Calculated properties

With r2SCAN+rVV10 on rescaled r2SCAN geometries, we obtain for S bound to the Mo vacancy in CMo2 in Pbcn, no. 60 (S environment: 4 Mo + 2 C, off-lattice host C) (remark: not checked against measurements; the lowest interstitial has a host atom off its site, which may take a high barrier to reach; in the undisturbed crystal it would dissolve less, bind to vacancies more strongly and perhaps move faster) a binding energy of interstitial S to the vacancy (positive if they attract, without zero-point energy) of 2.97 eV and a binding energy of interstitial S to the vacancy (positive if they attract, with zero-point energy from r2SCAN) of 2.99 eV.
With r2SCAN+rVV10, we obtain for antipolar orthorhombic (Pbca) HfO2 with Gd on 12.5% of the cation sites and compensating vacancies on 3.12% of the O sites (clamped to the polar phase's (111) plane at +2% biaxial strain, in its own lowest orientation, one quasi-random Hf28Gd4O62 cell) (remark: not checked against measurements) an energy relative to the polar Pca21 film of -11.9 meV per formula unit.
With RPBE//r2SCAN+rVV10, we obtain for the reaction Sr* + F* + SiBr4(g) → SrBr* + SiFBr3(g) at a top Sr atom (originally bonded to 7 F) on SrF2(111) (periodic surface cell, 1.29 nm² in area) (remark: not checked against measurements) a reaction energy of the ligand's uptake of -0.52 eV.
With ωB97M-V/SMD//B3LYP-D4, we obtain for the transformation of H2O2 plus Si(OSiH3)4 into Si(OOH)(OSiH3)3 plus SiH3(OH) under aqueous conditions (undissociated solutes at 1 mol L⁻¹ in pure water, no explicit solvent molecules) (remark: checked against only a few measurements) a Gibbs energy of reaction at 25 °C of 32.2 kJ/mol and an electronic energy of reaction of 31.1 kJ/mol.
Calculations on a Ca substitutional on Ga adjacent to a Be substitutional on Ga in wurtzite GaN (spin magnetic moments of 1 and 0 μB in charge states +1 and 0, respectively) with HISS (remark: this method missed its lab check) yield a transition level above valence band (+1/0) of 0.80 eV and a transition level below conduction band (+1/0) of 3.26 eV.
With LAK on r2SCAN geometries, we obtain for a Zn atom (bonded to 4 O; 3.69 Å from the defect) at an O vacancy holding two H (charge +2; as one H on metal and a hydroxyl; the missing O was bonded to 4 In; nearest metals In at 2.2 Å, In at 2.2 Å, In at 2.5 Å, Zn at 3.0 Å and In at 3.1 Å) in amorphous indium gallium zinc oxide with an atomic ratio of In:Ga:Zn = 2:1:3 (remark: such values missed their lab check; a learned potential made the glass; includes a lasting rearrangement of the glass) a quadrupole coupling C_Q of ⁶⁷Zn of 27.0 MHz.
Calculations on Zn2SnO4 (P4122) with Mo on 6.25% of the Sn sites (7.7×10²⁰ cm⁻³) (periodic array of neutral dopants, at the undoped r2SCAN lattice, no spin-orbit coupling) with TASK on r2SCAN geometries (remark: not checked against measurements; other states lie between the host-like edges) yield a calculated gap between the doped cell's filled and empty bands (at the sampled k-points) of 0.771 eV.
With r2SCAN meta-GGA, we obtain for an O atom (bonded to 2 In and 2 Zn; 3.26 Å from the defect) at an O vacancy (charge 0; the missing O was bonded to 2 In and 1 Ga; nearest metals Ga at 1.5 Å, In at 1.7 Å, In at 2.2 Å, Ga at 3.3 Å and Ga at 3.5 Å) in amorphous indium gallium zinc oxide with an atomic ratio of In:Ga:Zn = 1:1:2 (remark: not checked against measurements; a learned potential made the glass; with the core hole its sign may differ) an initial-state O 1s binding-energy shift (relative to its element's mean in the defect-free film) of 0.01 eV and an initial-state O 1s binding-energy shift (relative to the same atom without the defect) of 0.19 eV.
With r2SCAN+rVV10, we obtain for the reaction Ti-O + H2 → Ti-H + H-O of one molecule with one Ti-O bond in SrTiO3 in the amorphous state (at one 1.8 Å bond picked as typical, with the attacked Ti bonded to 4 O, and the leaving O to 1 Ti and 4 Sr at angles of 83°, 86°, 106° and 120° to the bond, with the molecule beside it, before it reacts) (remark: a learned potential made the glass) a Bader charge of the attacked Ti of 2.15 e, a Bader charge of the leaving O of -1.31 e, a Bader charge of the molecule's attacking H of 0.00 e and a Bader charge of the transferred H of -0.02 e.
With r2SCAN+rVV10, we obtain for (0001)-oriented wurtzite Al0.67Sc0.33N between shorted (110)-oriented molybdenum electrodes (8 cation planes thick, ordered alloy with zigzag chains of the rarer cation, bcc Mo strained to fit the film, abrupt single-domain model, with 1 N removed and 1 O added for each outermost cation at its top interface, polarized away from the top interface) (remark: the same calculation in HSE06 missed its lab check) an electron barrier (interface that the polarization points away from) of 0.98 eV, an electron barrier (interface that the polarization points toward) of 1.46 eV, a hole barrier (interface that the polarization points away from) of 2.42 eV and a hole barrier (interface that the polarization points toward) of 1.94 eV.
Calculations on a Ga atom (bonded to 3 O; to 4 O without the defect; 2.30 Å from the defect) at an O vacancy holding two H (charge +2; as one H on metal and a hydroxyl; the missing O was bonded to 3 Ga; nearest metals Ga at 1.8 Å, Ga at 1.8 Å, Ga at 2.3 Å, Ga at 2.9 Å and Ga at 3.3 Å) in Ga2O3 in the amorphous state with r2SCAN meta-GGA (remark: not checked against measurements; a learned potential made the glass; without the cell's charged background, about 0.2 eV higher per unit of positive charge; with the core hole its sign may differ) yield an initial-state Ga 1s binding-energy shift (relative to its element's mean in the defect-free film) of 0.79 eV and an initial-state Ga 1s binding-energy shift (relative to the same atom without the defect) of 1.03 eV.
With ωB97M-V/SMD//B3LYP-D4, we obtain for H2PO4⁻ attack on SiF3-OH in aqueous solution with Si–O bond cleavage (1 M etchant, 3 more waters treated explicitly, associative channel) (remark: this method missed its lab check) an electronic energy of the product complex relative to the separated reactants of -34.9 kJ/mol.
With r2SCAN-D4//ωB97X-D3(BJ), we obtain for the gas-phase oxidative addition CuCp + SiH4 → CuH(SiH3)Cp (remark: the same calculation in ωB97M-V missed its lab check on transition metals' reaction enthalpies; a species has a lower, rearranged form; a species is a high-lying triplet, not what would really form) a reaction enthalpy at 298 K of 88.9 kJ/mol.
With r2SCAN+rVV10, we obtain for the band of the N-C stretch of CH2 bonded to C and N (mixed with the N-C stretch of CH3 bonded to N; the higher in wavenumber of 2 such; 3 modes per cell) at the reacting site after the step N-H* + Hf(NEtMe)4 → N-Hf(NEtMe)3* + HNEtMe on β-Si3N4(0001) surface terminated with 6.0 NH2 and 6.0 NH per nm² (computational cell 1.5 nm² in area) (remark: not checked against measurements; the product may have lower forms) an infrared intensity (per cell, field normal to the surface) of 11 km/mol.
With r2SCAN+rVV10//rev-vdW-DF2, we obtain for the surface reaction CH2NH* → CHNH* + H* on aluminum-terminated D023-ZrAl3(110) (remark: not checked against measurements) a reaction energy (each species adsorbed separately) of 0.06 eV.
Calculations on Al migration by the interstitial mechanism in NiSi2 in Fm-3m with r2SCAN meta-GGA yield a Bader charge of Al (in the lowest state) of 2.19 e, a magnetic moment of Al (in the lowest state) of 0 μB, a relaxation volume (in the lowest state) of 19.0 Å³, a shortest Al-Ni distance (in the lowest state) of 2.37 Å and a shortest Al-Si distance (in the lowest state) of 2.57 Å.
Calculations on an F atom (bonded to P; one of 5 alike) of intact adsorbed PF5 on hydroxylated α-cristobalite SiO2(101) (single silanols, 4.9 OH/nm²) (0.61 nm⁻² coverage) with HSE06 ΔSCF on r2SCAN+rVV10 geometries (remark: not checked against measurements; at best metastable, as a reacted form is lower) yield a core-level F 1s binding-energy shift (relative to F bonded to P in gaseous PF5, a mean over 5 such atoms) of -1.75 eV.
Calculations on a Ga atom (bonded to 3 N at 1.87 to 1.89 Å; 3.1 Å from the defect's centre; 1.1 Å into the GaN from the interface at the Ga face (0001) of GaN) at an O vacancy with added F (charge +1; 1.0 Å into the amorphous SiO2 from the interface at the Ga face (0001) of GaN) in a stack of GaN/SiO2 heterostructure formed on the polar surfaces of GaN with HSE06 hybrid DFT (remark: one small model of the interface) yield an intrinsic-atomic-orbital (IAO) charge of Ga (ground state) of 0.96 e.
With DD-r2SCAN, we obtain for Bi on Si's site next to interstitial F in diamond cubic Si in Fd-3m (in its lowest form at each charge) a lowest principal value of the elastic dipole (positive if it expands the crystal) (charge 0) of 14.2 eV, a middle principal value of the elastic dipole (positive if it expands the crystal) (charge 0) of 14.2 eV and a highest principal value of the elastic dipole (positive if it expands the crystal) (charge 0) of 14.5 eV.
Calculations on an O atom (bonded to 3 In and 1 Zn; 3.87 Å from the defect) at interstitial H (charge -1; as H on metal; nearest metals In at 1.8 Å, In at 3.1 Å, In at 3.4 Å, In at 3.5 Å and In at 3.5 Å) in amorphous indium gallium zinc oxide with an atomic ratio of In:Ga:Zn = 4:1:1 with r2SCAN meta-GGA (remark: not checked against measurements; a learned potential made the glass; usually not the lowest form at this charge; without the cell's charged background, about 0.2 eV higher per unit of positive charge; with the core hole its sign may differ) yield an initial-state O 1s binding-energy shift (relative to its element's mean in the defect-free film) of -0.11 eV and an initial-state O 1s binding-energy shift (relative to the same atom without the defect) of -0.06 eV.
With r2SCAN+rVV10, we obtain for the band of the O-H stretch of weakly hydrogen-bonded OH bonded to Ge (one mode per cell) at the reacting site after the step O-H* + HfCl4 → O-HfCl3* + HCl on OH/H-terminated Ge(100)-(2×1) (one of each per dimer, all OH on the same side of the dimer row) (computational cell 1.3 nm² in area) (remark: not checked against measurements; the product may have lower forms) an infrared intensity (per cell, field normal to the surface) of 9.1 km/mol.
Calculations on the Cu interstitial adjacent to a Zr substitutional on Hf in baddeleyite-type HfO2 (charge 0, spin 1/2, about C1 symmetry, nucleus: Hf with 7 O at 2.07 to 2.27 Å and 1 Cu at 2.72 Å, 3.39 Å from the atom with the most spin) with r2SCAN on HSE06 geometries (remark: this charge is never the stable one) yield a net spin on the atom (in its Voronoi cell) of 0.075 electrons.
Calculations on an O atom (bonded to 1 In and 2 Ga; 1.96 Å from the defect) at interstitial H (charge +1; as a hydroxyl; nearest metals In at 2.5 Å, In at 2.6 Å, In at 2.7 Å, Ga at 2.8 Å and Ga at 2.8 Å) in a-InGaO (In:Ga = 1:1) with r2SCAN meta-GGA (remark: such values missed their lab check; a learned potential made the glass; includes a lasting rearrangement of the glass) yield a quadrupole coupling C_Q of ¹⁷O of 4.39 MHz and a field-gradient asymmetry η of 0.52.
With rev-vdW-DF2, we obtain for atomic B on the Cu(100) surface (1.7 B atoms/nm², most stable site) (remark: this method missed its lab check on pure metals) an adsorption energy (B taken from gaseous BH3 minus 3/2 H2, negative if exothermic) of -0.10 eV.
Calculations on a regular Si-Si bond with an added N atom near the SiO2/Si(001) interface (a-SiO2 side of interface 2, d = 0.2 Å) with r2SCAN meta-GGA (remark: one site in one model; one charge is only metastable; its rebonding leaves an atom further out short of a bond; the same calculation in HSE06 missed its lab check) yield a transition level above valence band of Si (0/-1) of 0.79 eV.
Calculations on the gas-phase ligand exchange Ir(Me-amd)(CO)2 + AlCl3 → IrCl(CO)2 + Al(Me-amd)Cl2 (Me-amd: N,N'-dimethylacetamidinate) with ωB97X-D3(BJ) yield a transition-state entropy at 298 K and 1 bar (relative to the separated reactants, singlet path, step 1 of 2) of -206.5 J/(mol K) and a zero-point contribution to the transition-state enthalpy (relative to the separated reactants, singlet path, step 1 of 2) of 7.4 kJ/mol.
With LAK on r2SCAN geometries, we obtain for an O atom (bonded to 1 In and 2 Ga; to 1 In and 3 Ga without the defect; 3.66 Å from the defect) at interstitial H (charge -1; as H on metal; nearest metals Ga at 1.5 Å, Ga at 2.6 Å, Ga at 2.7 Å, In at 2.8 Å and Ga at 3.1 Å) in amorphous In-Ga oxide (In:Ga = 1:5) (remark: such values missed their lab check; a learned potential made the glass; usually not the lowest form at this charge; includes a lasting rearrangement of the glass) a quadrupole coupling C_Q of ¹⁷O of 3.12 MHz.
With RPBE on rescaled PBEsol geometries, we obtain for a free-standing 0.68 nm thick (111) film of Pt in Fm-3m (3 atomic layers, with 7.5 O atoms/nm² adsorbed in an ordered layer on the top face) (remark: not checked against measurements) an adsorption energy per O atom (against ½ O2, negative if bound, without zero-point energy) of -0.80 eV.
Calculations on the band of the O-H stretch of OH bonded to Ga (one mode per cell) at the reacting site after the step O-HfCl3* + H2O → O-HfCl2(OH)* + HCl (earlier: HfCl4 binds at O-H and loses Cl as HCl) on amorphous InGaZnO4 surface with 6.9 OH groups per nm² (computational cell 1.2 nm² in area) with r2SCAN+rVV10 (remark: not checked against measurements; one small patch, and a learned potential made the glass; other bonds also changed, which the equation doesn't show; the product may have lower forms) yield an infrared intensity (per cell, field normal to the surface) of 5.4 km/mol.
With harmonic transition-state theory on r2SCAN+rVV10//rev-vdW-DF2, we obtain for the reaction SiH3CH3* → SiH2CH3* + H* on Si-terminated IrSi(011) (axes b < a < c) precovered with 4.4 PF3 per nm² (1.57 nm² cell) (remark: the same calculation in rev-vdW-DF2 missed its lab check on clean surfaces' barriers) a log10 of the forward rate constant in s⁻¹ (200 °C) of 10.1, a log10 of the forward rate constant in s⁻¹ (300 °C) of 10.2, a log10 of the forward rate constant in s⁻¹ (400 °C) of 10.2 and a log10 of the backward rate constant in s⁻¹ (300 °C, per site at unit coverages) of 3.9.
With r2SCAN meta-GGA, we obtain for the H interstitial adjacent to the H interstitial in zircon (O4SiZr) (C2 geometry, q = 0) a bond length H-H (at the defect) of 0.732 Å and a net spin moment of 0 μB.
With RPBE on rescaled r2SCAN geometries, we obtain for a suspended (100)-oriented film, 0.2 nm in thickness, of AlNb3 in Pm-3n, no. 223 (1-atomic-layer film, both surfaces terminated by mixed Al/Nb) (remark: functionals differ widely on its moments) a largest atomic magnetic moment of 0.31 μB, a lowest atomic magnetic moment (negative if opposed to the largest) of 0.00 μB and a net sum of the atomic magnetic moments (per 3-atom cell) of 0.61 μB.